Computed values

Formula, Symmetry, Method, Formation energy [eV/atom]
Mn3Sn, P63/mmc, OFR2, 0.07
delafossite CuAlO2, R-3m, HSEsol, -2.27